amorphous InGaZnO_x (In/Ga/Zn molar ratio 2/1/1), Ga atom (neighbours O at 1.84, 1.85 and 1.91 Å; H at 1.62 Å; nearest metal Zn at 2.69 Å; 1.62 Å from the defect) at an O vacancy holding one H (charge +1; as H on metal; the missing O was bonded to 2 Ga and 1 Zn; nearest metals Ga at 1.8 Å, Zn at 1.9 Å, Ga at 2.6 Å, Ga at 2.7 Å and Ga at 3.7 Å) | r2SCAN ΔSCF (remark: not checked against measurements; a learned potential made the glass; without the cell's charged background, about 0.2 eV higher per unit of positive charge) | core-level Ga 2p binding-energy shift (relative to its element's mean in the defect-free film) 0.20 eV